Relaxed structures from a DFT study of interstitial H near the interface of Al2O3 on In0.5Ga0.5As(110)

They can include metastable forms and reference structures, such as a clean host or a free molecule. Learned potentials proposed many of the starting structures, and made any amorphous part.

A periodic cell (Al60As54Ga30H5In24O90, charge -1), relaxed in r2SCAN:
263
Lattice="11.849 0 0 0 12.4576 0 0.4713 -0.3127 30.4117" pbc="T T T"
As 1.824 4.387 0.125
As 7.338 8.507 0.138
Ga 9.345 2.515 0.425
As 7.567 4.372 0.425
As 1.926 0.427 0.478
Ga 3.379 2.56 0.535
Ga 3.33 6.292 0.509
Ga 8.755 6.598 0.544
As 7.926 0.12 0.559
As 1.947 8.483 0.557
Ga 8.938 10.282 0.561
Ga 2.938 10.704 0.844
H 8.896 0.409 1.692
In 0.367 4.329 2.339
As 10.419 6.334 2.427
In 6.137 8.449 2.449
In 0.184 0.245 2.497
In 6.17 0.157 2.505
In 0.156 8.422 2.542
As 10.492 10.529 2.5
As 4.648 2.284 2.607
As 10.496 2.354 2.643
In 6.171 4.399 2.616
As 4.555 10.557 2.632
As 4.511 6.417 2.663
As 7.747 8.458 4.545
As 1.779 0.156 4.601
As 7.745 0.162 4.619
Ga 3.162 2.237 4.615
As 1.795 4.316 4.569
Ga 9.131 6.383 4.585
As 1.779 8.437 4.613
Ga 9.112 10.541 4.585
Ga 9.136 2.241 4.688
As 7.768 4.317 4.669
Ga 3.162 6.375 4.689
Ga 3.125 10.534 4.663
In 6.153 8.417 6.644
In 0.2 0.126 6.695
In 6.138 0.125 6.693
As 4.52 2.194 6.705
In 0.203 4.265 6.659
In 6.128 4.271 6.718
As 10.457 6.345 6.686
As 4.535 6.352 6.73
In 0.185 8.433 6.692
As 4.539 10.493 6.684
As 10.444 10.511 6.676
As 10.454 2.195 6.77
As 7.73 8.39 8.745
Ga 3.16 10.465 8.742
Ga 9.077 10.483 8.746
As 1.794 0.085 8.772
As 7.705 0.095 8.799
Ga 3.15 2.171 8.791
Ga 9.082 2.164 8.824
As 1.78 4.243 8.763
As 7.715 4.235 8.808
Ga 3.145 6.321 8.772
Ga 9.089 6.31 8.773
As 1.78 8.398 8.765
As 4.516 6.275 10.816
In 6.121 8.339 10.821
As 4.544 10.429 10.772
As 10.415 10.445 10.821
In 0.186 0.059 10.853
In 6.102 0.074 10.884
As 4.494 2.133 10.89
As 10.427 2.135 10.899
In 0.196 4.195 10.867
In 6.111 4.199 10.887
As 10.441 6.275 10.867
In 0.179 8.37 10.852
Ga 3.208 10.401 12.835
Ga 8.971 10.428 12.841
As 1.802 -0.012 12.92
As 1.812 4.164 12.941
Ga 3.156 6.249 12.867
Ga 9.06 6.247 12.948
As 1.806 8.337 12.902
As 7.672 8.302 12.928
As 7.641 0.063 12.997
Ga 3.163 2.075 13.008
Ga 9.034 2.104 12.963
As 7.662 4.186 13.003
As 4.631 10.442 14.834
In 11.891 -0.072 14.868
As 10.302 10.332 14.864
As 10.485 2.088 14.968
In 12.079 4.133 15.027
As 4.414 6.208 14.977
As 10.491 6.225 14.994
In 6.044 8.258 15.008
In 12.008 8.385 14.956
In 6.027 4.124 15.095
As 4.48 2.032 15.16
In 6.282 0.041 15.296
Ga 2.635 6.436 16.694
Ga 3.116 10.359 16.729
As 1.635 -0.102 16.919
Ga 8.935 10.275 16.931
Ga 2.813 2.016 17.041
As 7.925 3.873 16.956
Ga 9.05 6.047 16.994
As 7.585 8.084 17.141
As 1.481 8.523 17.148
Ga 9.583 1.819 17.28
As 1.506 4.24 17.317
As 7.836 0.002 17.446
H 4.121 10.54 17.94
H 7.137 4.046 18.235
O 3.577 6.547 18.346
O 10.3 9.933 18.314
O 10.825 2.755 18.46
O 9.974 5.483 18.843
O 3.376 1.383 18.914
O 10.425 0.41 19.103
Al 11.334 4.378 19.127
O 4.97 3.968 19.169
Al 2.07 0.074 19.307
Al 10.951 11.276 19.261
Al 3.779 5.188 19.422
O 5.139 8.925 19.541
Al 3.829 7.756 19.6
Al 7.005 8.359 19.607
Al 9.696 9.009 19.73
O 8.014 9.786 19.745
O 0.776 11.111 19.732
O 8.708 7.557 19.812
Al 11.118 1.752 20.004
Al 3.997 2.587 20.037
O 6.249 11.498 20.063
Al 8.967 5.932 20.233
O 3.18 11.177 20.233
O 1.065 1.308 20.272
O 2.756 3.995 20.255
Al 4.845 10.52 20.295
O 5.901 2.192 20.446
Al 6.219 3.903 20.441
O 0.671 5.595 20.399
O 2.255 8.278 20.351
O 7.324 5.274 20.535
O 4.497 6.411 20.541
Al 1.853 10.034 20.574
O 10.868 3.52 20.75
O 11.195 8.406 20.678
Al 6.273 0.575 20.821
O 10.044 10.658 20.795
Al 8.088 11.116 20.826
Al 0.741 7.303 20.892
O 8.002 0.434 21.178
O 6.69 7.834 21.384
Al 1.633 4.526 21.519
Al 5.909 6.221 21.623
O 3.503 2.03 21.706
O 10.603 1.135 21.759
Al 1.799 1.698 21.824
O 9.783 5.833 21.849
O 5.42 4.402 21.949
Al 11.113 9.848 22.017
O 5.019 10.05 22.043
O 5.182 0.301 22.121
O 1.085 9.812 22.145
Al 8.945 1.326 22.317
Al 10.133 4.095 22.265
Al 6.471 9.152 22.539
O 7.757 10.406 22.457
O 1.115 3.127 22.555
O 8.65 3.061 22.653
O 2.606 5.382 22.702
O 0.522 6.971 22.687
O 1.302 0.418 22.922
Al 10.582 7.071 22.959
Al 11.392 0.334 23.126
Al 4.756 1.85 23.062
O 5.164 6.492 23.185
O 10.335 8.786 23.206
Al 4.707 11.437 23.2
O 10.992 11.142 23.344
Al 4.287 4.919 23.379
O 11.062 4.216 23.73
Al 1.932 9.634 23.725
O 3.057 10.977 23.67
O 8.867 0.359 23.8
O 2.856 8.124 23.843
O 6.375 1.846 23.935
Al 1.919 6.553 23.893
Al 7.884 11.319 24.037
O 4.167 3.301 24.077
Al 7.492 3.185 24.17
O 6.125 8.626 24.163
O 6.16 11.509 24.236
O 4.093 0.674 24.305
Al 2.338 0.172 24.401
Al 0.446 2.806 24.354
Al 4.481 7.555 24.392
O 11.082 1.434 24.471
O 10.054 6.559 24.538
O 6.779 4.631 24.703
Al 10.7 9.959 24.652
O 3.551 5.924 24.909
O 0.596 9.428 24.878
O 1.97 1.928 24.968
O 8.89 10.218 25.007
Al 11.189 5.199 25.225
Al 5.806 0.474 25.345
Al 9.437 1.193 25.346
O 0.858 6.271 25.343
O 8.705 2.815 25.422
Al 3.552 2.547 25.559
O 1.76 11.772 25.784
O 12.062 3.723 25.859
Al 6.529 8.366 25.86
O 7.566 0.295 26.017
Al 9.221 6.925 26.05
O 7.472 6.874 26.08
O 4.847 7.96 26.117
Al 6.726 5.205 26.333
O 4.783 11.447 26.387
O 4.915 1.71 26.477
O 10.854 10.429 26.511
Al 3.688 5.439 26.625
Al 0.832 9.896 26.642
O 2.891 3.824 26.709
O 10.167 5.61 26.702
O 2.617 9.559 26.754
Al 8.874 10.024 26.789
Al 3.076 11.312 26.84
O 7.064 9.696 26.873
O 9.837 1.316 27.087
Al 1.137 6.699 27.076
O 9.456 8.32 27.106
Al 8.797 2.957 27.237
O 5.254 5.265 27.17
Al 1.226 3.556 27.298
O 2.852 6.831 27.43
Al 3.752 8.418 27.434
O 12.153 8.167 27.519
O 7.564 4.23 27.551
Al 5.729 10.615 27.655
Al 7.868 0.256 27.788
O 0.663 5.193 27.941
O 3.137 0.204 28.049
O 8.993 11.334 27.971
Al 4.795 0.957 28.11
O 0.835 2.023 28.099
O 0.91 10.997 28.083
O 10.235 3.51 28.21
O 7.716 1.933 28.298
Al 10.765 5.156 28.29
Al 10.881 11.138 28.307
O 6.184 -0.268 28.375
O 4.675 9.492 28.446
Al 10.902 1.813 28.54
Al 10.638 8.161 28.477
Al 1.327 0.239 28.661
Al 6.683 3.25 28.906
O 11.337 0.186 29.068
O 5.132 2.303 29.268
O 10.419 6.568 29.277
O 10.569 9.679 29.352
H 1.579 8.333 29.721
H 4.852 6.187 29.785

A periodic cell (Al60As54Ga30H5In24O90, charge -1), relaxed in r2SCAN:
263
Lattice="11.849 0 0 0 12.4576 0 0.4713 -0.3127 30.4117" pbc="T T T"
As 1.47 3.941 0.178
As 7.313 8.23 0.158
As 1.398 12.242 0.317
As 1.142 7.872 0.417
As 7.782 4.137 0.461
Ga 2.824 6.047 0.522
Ga 2.401 9.945 0.453
Ga 9.029 1.894 0.642
Ga 8.844 6.449 0.695
Ga 8.884 10.02 0.71
Ga 2.556 1.866 0.842
As 7.675 12.254 0.778
H 8.42 12.278 2.095
In 0.082 4.014 2.404
In 5.915 8.138 2.41
As 4.151 10.09 2.382
In 5.979 4.038 2.453
As 4.309 6.049 2.546
In 11.881 12.229 2.527
As 4.331 1.956 2.552
In 5.672 12.189 2.586
As 10.364 1.912 2.683
As 10.245 6.036 2.67
In 0.048 8.034 2.692
As 10.309 10.129 2.7
As 7.475 3.935 4.632
As 1.604 3.991 4.586
As 7.473 8.106 4.572
Ga 2.991 10.176 4.583
As 7.421 12.25 4.624
As 1.636 12.265 4.62
Ga 2.97 1.918 4.653
Ga 8.839 1.867 4.652
Ga 3.044 6.022 4.653
Ga 8.825 6.015 4.674
As 1.667 8.089 4.718
Ga 8.831 10.186 4.664
As 4.319 1.884 6.75
As 10.249 1.868 6.714
In 5.936 3.941 6.746
In 11.847 3.956 6.662
As 4.359 6.024 6.744
As 10.243 6.031 6.719
In 5.94 8.113 6.694
In 11.846 8.11 6.719
As 4.341 10.189 6.692
As 10.251 10.196 6.701
In 11.872 12.263 6.686
In 5.928 12.271 6.767
Ga 2.949 1.896 8.81
Ga 8.931 1.881 8.82
As 1.58 3.965 8.779
As 7.564 3.95 8.818
Ga 2.966 6.034 8.774
Ga 8.922 6.036 8.808
As 1.606 8.116 8.79
As 7.562 8.116 8.774
Ga 2.979 10.19 8.764
Ga 8.92 10.201 8.776
As 1.604 12.265 8.791
As 7.551 12.275 8.831
As 4.384 6.031 10.804
As 4.386 10.191 10.823
As 10.27 10.203 10.846
As 4.338 1.894 10.883
As 10.278 1.883 10.924
In 5.964 3.944 10.895
In 11.886 3.955 10.904
As 10.287 6.037 10.892
In 5.973 8.111 10.856
In 11.885 8.129 10.876
In 5.946 12.294 10.907
In 11.895 12.27 10.896
Ga 3.062 6.048 12.864
Ga 8.885 6.019 12.937
As 1.698 8.127 12.904
Ga 3.102 10.192 12.929
Ga 8.835 10.245 12.854
As 1.715 12.25 12.945
Ga 3.052 1.896 13.005
Ga 8.91 1.885 13.013
As 1.699 3.978 12.955
As 7.516 3.957 13.02
As 7.542 8.111 12.962
As 7.48 12.311 13.032
In 11.783 8.141 14.831
As 10.231 10.206 14.831
In 11.861 12.233 14.917
As 10.437 1.923 15.008
As 10.307 6.002 14.956
As 4.338 6.066 14.975
As 4.468 10.23 15.028
As 4.419 1.905 15.138
In 11.997 3.998 15.056
In 5.986 8.104 15.087
In 5.972 3.995 15.174
In 6.158 -0.123 15.354
Ga 2.559 6.345 16.665
Ga 2.747 9.943 16.765
Ga 8.946 10.246 16.923
Ga 2.817 1.966 17.015
As 7.918 3.778 17.016
Ga 8.992 5.985 17.043
As 1.663 12.229 16.982
As 1.066 8.194 17.097
As 7.592 8.042 17.199
As 1.489 4.168 17.319
As 7.81 -0.065 17.427
Ga 9.619 1.721 17.353
O 3.578 6.697 18.244
H 3.516 9.509 18.182
H 7.189 3.861 18.342
O 10.399 10.042 18.265
O 10.792 2.867 18.47
O 9.988 5.581 18.847
O 3.45 1.509 18.896
O 10.535 0.537 18.989
O 5.018 4.168 19.105
Al 11.358 4.479 19.088
Al 11.071 11.397 19.172
Al 2.171 0.191 19.316
Al 3.857 5.421 19.399
Al 3.911 8.045 19.36
Al 7.116 8.524 19.638
O 5.31 9.148 19.571
Al 9.819 9.181 19.727
O 8.13 9.952 19.674
O 0.857 11.243 19.785
O 8.846 7.742 19.877
Al 11.218 1.879 19.957
Al 4.066 2.787 19.963
O 6.353 11.66 20.08
O 2.833 4.198 20.21
O 3.303 11.323 20.194
O 1.166 1.431 20.265
Al 9.049 6.106 20.257
O 2.348 8.426 20.293
O 5.988 2.397 20.392
Al 6.287 4.12 20.357
O 0.745 5.776 20.394
O 4.604 6.693 20.407
Al 4.967 10.687 20.377
O 7.395 5.481 20.511
Al 1.984 10.156 20.53
O 11.003 3.676 20.741
O 11.368 8.631 20.651
O 10.15 10.829 20.743
Al 6.386 0.778 20.756
Al 8.173 11.284 20.753
Al 0.858 7.469 20.873
O 8.122 0.626 21.087
O 6.789 8.036 21.41
Al 1.711 4.708 21.479
Al 5.95 6.448 21.563
O 10.736 1.261 21.667
O 3.609 2.243 21.654
Al 1.922 1.877 21.791
O 5.45 4.629 21.854
O 9.888 6.017 21.869
Al 11.283 10.042 21.949
O 5.298 0.501 22.059
O 5.061 10.264 22.126
Al 9.082 1.503 22.219
Al 10.283 4.292 22.244
O 1.3 10.033 22.15
O 7.838 10.57 22.385
O 1.196 3.29 22.51
O 8.817 3.234 22.6
Al 6.543 9.332 22.578
O 2.675 5.528 22.703
O 0.635 7.15 22.695
O 1.497 0.597 22.964
Al 4.884 2.063 22.988
Al 10.7 7.239 23.002
Al 11.544 0.515 23.052
O 5.23 6.698 23.145
O 10.523 8.971 23.158
Al 4.837 11.698 23.24
Al 4.371 5.128 23.321
O 11.151 11.329 23.269
O 9.027 0.533 23.691
O 11.206 4.49 23.722
Al 2.071 9.75 23.716
O 2.962 8.255 23.814
O 6.517 2.061 23.874
Al 2.025 6.707 23.917
Al 8.047 11.482 23.937
O 4.346 3.514 24.028
O 4.159 0.823 24.138
Al 7.665 3.393 24.107
O 3.318 10.968 24.14
O 6.209 8.813 24.204
O 6.347 11.788 24.165
Al 0.535 3.097 24.302
O 11.255 1.656 24.358
Al 4.589 7.734 24.416
Al 2.424 0.685 24.496
O 7.001 4.855 24.638
O 10.19 6.814 24.628
Al 10.831 10.128 24.574
O 3.653 6.099 24.907
O 0.807 9.771 24.905
O 9.011 10.405 24.91
O 2.138 2.358 24.952
Al 9.57 1.369 25.223
Al 6.057 0.743 25.284
O 8.902 3.02 25.337
Al 11.304 5.439 25.273
O 0.975 6.498 25.405
Al 3.765 2.932 25.586
O 7.808 0.571 25.931
O 12.148 3.932 25.863
Al 6.585 8.591 25.946
O 2.174 -0.084 26.049
Al 3.442 11.132 25.971
O 7.587 7.106 26.098
O 4.855 8.232 26.132
Al 9.34 7.127 26.174
O 5.06 1.911 26.33
Al 6.919 5.409 26.275
O 10.886 10.38 26.348
O 5.042 11.661 26.274
Al 3.845 5.739 26.659
Al 9.114 10.194 26.741
O 3.042 4.103 26.752
O 10.262 5.729 26.762
O 2.636 9.841 26.834
Al 0.759 10.029 26.77
O 7.294 9.969 26.784
O 10.149 1.499 26.878
Al 9.068 3.171 27.141
O 5.436 5.481 27.063
Al 1.268 6.913 27.171
Al 1.375 3.756 27.265
O 9.546 8.464 27.293
O 7.814 4.424 27.472
O 2.975 7.075 27.468
O 12.242 8.376 27.612
Al 5.967 10.894 27.588
Al 8.064 0.464 27.696
Al 3.829 8.713 27.656
Al 1.837 0.401 27.825
O 1 2.041 27.793
O 0.557 11.549 27.935
O 0.804 5.36 27.96
O 9.185 11.555 27.953
Al 5.026 1.308 28.082
O 8.121 2.111 28.244
O 6.412 0.022 28.257
O 3.461 0.634 28.328
Al 11.145 1.933 28.258
O 10.474 3.59 28.313
O 5.139 9.624 28.31
Al 10.917 5.294 28.361
Al 10.75 8.316 28.655
Al 7.008 3.42 28.82
Al 10.806 11.547 28.825
O 5.484 2.691 28.983
H 3.196 9.248 29.286
O 10.497 6.662 29.356
O 10.708 0.79 29.512
O 10.616 9.875 29.523
H 4.325 5.852 29.753

A periodic cell (Al60As54Ga30H5In24O90, charge -1), relaxed in r2SCAN:
263
Lattice="11.849 0 0 0 12.4576 0 0.4713 -0.3127 30.4117" pbc="T T T"
As 1.667 4.276 0.13
As 1.825 8.497 0.138
As 7.322 8.306 0.209
As 1.604 0.115 0.32
As 7.779 4.178 0.43
Ga 3.118 6.366 0.447
Ga 3.145 10.6 0.617
Ga 9.016 1.931 0.685
Ga 8.864 6.494 0.685
Ga 2.717 2.215 0.847
Ga 8.916 10.052 0.75
As 7.683 12.305 0.821
H 8.519 12.323 2.086
In 0.201 4.222 2.322
In 0.373 8.352 2.308
In 0.154 -0.007 2.465
In 6.079 4.226 2.503
As 10.47 6.33 2.538
In 6.011 8.331 2.504
As 10.465 2.117 2.64
As 4.437 2.169 2.607
As 4.428 6.248 2.575
As 10.461 10.308 2.633
In 5.816 -0.027 2.742
As 4.345 10.334 2.772
As 1.71 -0.001 4.621
As 1.683 4.178 4.555
As 7.663 4.191 4.609
Ga 3.107 6.224 4.64
Ga 9.054 6.268 4.613
As 1.714 8.28 4.602
As 7.641 8.312 4.59
As 7.622 0.022 4.679
Ga 3.051 2.109 4.675
Ga 8.996 2.104 4.658
Ga 9.007 10.381 4.653
Ga 3.05 10.36 4.791
In 0.118 0.014 6.687
As 4.441 2.085 6.743
As 10.362 2.08 6.732
In 0.119 4.151 6.657
In 6.06 4.156 6.698
As 4.448 6.217 6.72
As 10.363 6.218 6.722
In 0.103 8.291 6.655
In 6.055 8.289 6.684
As 10.373 10.386 6.713
In 6.045 0.007 6.772
As 4.462 10.372 6.795
As 1.709 -0.01 8.784
As 7.647 -0.005 8.844
Ga 3.068 2.074 8.812
Ga 9.012 2.069 8.811
As 1.696 4.142 8.771
As 7.64 4.134 8.806
Ga 3.065 6.218 8.763
Ga 9.01 6.209 8.801
As 1.695 8.293 8.755
As 7.655 8.286 8.775
Ga 3.073 10.364 8.808
Ga 9.009 10.374 8.772
As 4.448 6.193 10.811
In 6.05 8.259 10.845
In 11.967 8.283 10.85
As 4.475 10.349 10.826
As 10.356 10.361 10.84
In 6.033 -0.005 10.912
In 11.968 -0.017 10.864
As 4.427 2.054 10.904
As 10.359 2.057 10.901
In 6.043 4.118 10.888
In 11.977 4.116 10.878
As 10.373 6.194 10.89
Ga 8.91 10.369 12.845
As 1.752 -0.071 12.93
As 1.758 4.106 12.948
Ga 3.104 6.188 12.864
As 1.749 8.272 12.906
Ga 3.153 10.336 12.879
As 7.583 0.004 13.02
Ga 3.108 2.019 13.013
Ga 8.975 2.048 12.971
As 7.598 4.126 13.013
Ga 8.994 6.185 12.958
As 7.611 8.244 12.952
In 11.844 -0.108 14.863
In 11.942 8.332 14.943
As 10.256 10.294 14.857
As 4.571 10.396 14.888
As 10.444 2.052 14.981
In 12.037 4.101 15.035
As 4.371 6.168 14.976
As 10.43 6.175 14.999
In 5.997 8.217 15.035
In 5.994 4.089 15.125
As 4.443 2 15.159
In 6.229 0.001 15.313
Ga 2.605 6.449 16.683
Ga 3.021 10.321 16.749
As 1.591 -0.095 16.928
Ga 8.908 10.261 16.92
Ga 2.789 2.02 17.021
As 7.911 3.83 16.985
Ga 9.014 6.017 17.006
As 7.564 8.052 17.163
As 1.385 8.487 17.151
Ga 9.588 1.768 17.306
As 1.492 4.251 17.318
As 7.806 -0.021 17.446
H 3.983 10.46 17.998
H 7.156 3.986 18.291
O 3.575 6.606 18.323
O 10.316 9.963 18.276
O 10.813 2.797 18.46
O 3.387 1.413 18.9
O 9.963 5.516 18.859
O 10.462 0.459 19.035
O 4.961 4.023 19.129
Al 11.336 4.418 19.101
Al 10.968 11.314 19.201
Al 2.089 0.108 19.293
Al 3.769 5.241 19.392
Al 3.846 7.806 19.58
Al 7.022 8.406 19.609
O 5.142 8.989 19.57
Al 9.725 9.068 19.711
O 8.031 9.836 19.668
O 0.775 11.144 19.73
O 8.747 7.626 19.878
Al 11.161 1.792 19.968
Al 4.006 2.642 19.997
O 6.247 11.524 20.064
O 2.753 4.039 20.224
O 1.097 1.326 20.283
Al 8.982 5.99 20.254
O 2.28 8.322 20.348
Al 4.833 10.575 20.325
O 3.178 11.244 20.254
O 5.919 2.25 20.398
Al 6.227 3.966 20.382
O 0.684 5.658 20.391
O 7.329 5.344 20.53
O 4.503 6.453 20.518
Al 1.866 10.067 20.538
O 11.277 8.509 20.644
O 10.935 3.573 20.747
Al 6.292 0.63 20.765
O 10.052 10.706 20.753
Al 8.08 11.158 20.753
Al 0.765 7.351 20.889
O 8.026 0.483 21.105
O 6.672 7.903 21.379
Al 1.627 4.562 21.483
Al 5.922 6.269 21.597
O 10.654 1.154 21.688
O 3.533 2.109 21.683
Al 1.845 1.739 21.817
O 5.42 4.444 21.901
O 9.803 5.888 21.874
Al 11.164 9.911 21.964
O 5.213 0.365 22.078
O 4.951 10.14 22.097
Al 8.994 1.363 22.229
O 1.173 9.922 22.154
Al 10.189 4.155 22.251
O 7.741 10.437 22.378
O 1.117 3.156 22.531
Al 6.435 9.214 22.537
O 8.723 3.096 22.601
O 2.596 5.4 22.686
O 0.538 7.025 22.695
O 1.397 0.45 22.973
Al 4.802 1.922 23.013
Al 10.603 7.105 23.009
Al 11.448 0.38 23.065
O 5.181 6.531 23.162
O 10.402 8.835 23.161
Al 4.731 11.557 23.244
Al 4.287 4.973 23.322
O 11.019 11.197 23.284
O 8.924 0.392 23.706
O 11.107 4.342 23.733
Al 1.952 9.624 23.723
O 2.865 8.13 23.795
O 6.43 1.914 23.891
Al 1.933 6.569 23.903
Al 7.942 11.338 23.935
Al 7.574 3.249 24.11
O 4.252 3.37 24.052
O 4.062 0.686 24.167
O 6.115 8.692 24.164
O 3.193 10.849 24.156
O 6.245 11.64 24.172
Al 0.445 2.949 24.323
O 11.158 1.512 24.378
Al 4.5 7.597 24.367
Al 2.316 0.514 24.514
O 6.931 4.723 24.629
O 10.092 6.673 24.627
Al 10.702 9.993 24.586
O 3.547 5.963 24.876
O 0.672 9.623 24.902
O 8.86 10.23 24.93
O 2.04 2.195 24.962
Al 9.474 1.227 25.24
Al 5.971 0.587 25.302
O 8.803 2.875 25.347
Al 11.2 5.291 25.277
O 0.868 6.359 25.378
Al 3.672 2.745 25.593
O 12.062 3.797 25.879
Al 6.508 8.469 25.896
O 7.718 0.423 25.955
Al 3.318 11.017 26.014
O 2.018 -0.242 26.069
O 7.492 6.978 26.075
O 4.783 8.07 26.071
Al 9.242 7.002 26.163
O 5.01 1.775 26.343
Al 6.829 5.273 26.264
O 4.945 11.471 26.282
O 10.76 10.3 26.353
Al 3.743 5.558 26.61
O 2.954 3.942 26.741
O 10.161 5.613 26.77
O 2.503 9.669 26.805
Al 0.637 9.924 26.767
Al 8.972 10.075 26.763
O 10.064 1.382 26.89
O 7.135 9.801 26.868
O 5.336 5.352 27.029
Al 1.141 6.787 27.129
Al 8.968 3.027 27.154
Al 1.29 3.638 27.291
O 9.433 8.35 27.276
O 2.86 6.9 27.397
O 7.713 4.287 27.47
Al 3.703 8.488 27.463
O 12.122 8.251 27.576
Al 7.932 0.32 27.728
Al 5.771 10.708 27.672
Al 1.743 0.272 27.924
O 0.927 1.941 27.852
O 0.697 5.254 27.946
O 0.476 11.405 27.983
O 9.068 11.43 27.973
Al 4.964 1.174 28.095
O 3.415 0.466 28.203
O 6.293 -0.146 28.276
Al 11.063 1.82 28.26
O 8.016 1.975 28.27
O 10.383 3.476 28.32
O 4.802 9.457 28.31
Al 10.818 5.186 28.369
Al 10.639 8.238 28.623
Al 10.704 11.451 28.809
Al 6.926 3.309 28.852
O 5.408 2.547 29.032
O 10.478 6.596 29.354
O 10.66 0.676 29.513
O 10.558 9.786 29.504
H 4.702 5.942 29.75
H 4.916 10.757 30.297
